vdW-DF3-opt2 gives aluminium monotelluride (AlTe) (P6$_{3}$/mmc, hexagonal) a total magnetic moment per atom of 0.00 μ_B/atom.